First-principles data

B$_2$C$_2$Y (P4/mbm), spin-orbit: if heavy / r²SCAN / ρ(300 K) for 8 nm × 8 nm wire (r2SCAN, SOC-corrected where applicable) 34.7 μΩ-cm
CNZr$_4$ (I4$_1$md) / r²SCAN / ρ(300 K) for 8 nm × 8 nm wire (r2SCAN, SOC-corrected where applicable) 51.7 μΩ-cm / electron transport relaxation time τ$_{tr}$ at 300 K (Drude model, r2SCAN, incl. any SOC correction) 10.5 fs / phonon-limited resistivity at 77 K from the Ziman formula (r2SCAN, including any spin-orbit correction) 4.56 μΩ-cm / plasma energy ħω_p calculated with r2SCAN, including any SOC shift 3.31 eV / phonon-limited TCR at 300 K (r2SCAN, including any SOC correction) 0.411 % per K / r2SCAN electrical resistivity anisotropy ratio (max/min, including any SOC correction) 1.22
B$_8$ScTi$_2$Y (P6/mmm), spin-orbit: if heavy / r²SCAN / ρ(300 K) for 8 nm × 8 nm wire (r2SCAN, SOC-corrected where applicable) 18.6 μΩ-cm
AlB$_8$LiY$_2$ (Amm2), spin-orbit: if heavy / r²SCAN / ρ(300 K) for 8 nm × 8 nm wire (r2SCAN, SOC-corrected where applicable) 14.3 μΩ-cm
S$_4$SeY$_5$ (I4/m), spin-orbit: if heavy / r²SCAN / ρ(300 K) for 8 nm × 8 nm wire (r2SCAN, SOC-corrected where applicable) 40.1 μΩ-cm
AlNiSiY (Cmcm), spin-orbit: if heavy / r²SCAN / ρ(300 K) for 8 nm × 8 nm wire (r2SCAN, SOC-corrected where applicable) 22.9 μΩ-cm
Al$_2$Cu$_2$Li$_5$ (P$\bar{3}$m1), spin-orbit: if heavy / r²SCAN / ρ(300 K) for 8 nm × 8 nm wire (r2SCAN, SOC-corrected where applicable) 16.8 μΩ-cm
Mg$_2$NNa$_2$ (R$\bar{3}$m), spin-orbit: if heavy / r²SCAN / ρ(300 K) for 8 nm × 8 nm wire (r2SCAN, SOC-corrected where applicable) 18.8 μΩ-cm